{"formula": "bcc Mo Σ5 (210)[001] symmetrical tilt grain boundary with Sb impurity", "case": "one solute atom per 0.89 nm²", "xc": "DFT (PBEsol)", "remark": "only its sign in r2SCAN was checked against measurements", "Rice-Wang change in the work of separation per solute atom (negative if embrittling) (solute left where the cleavage finds it) [eV]": -1.86}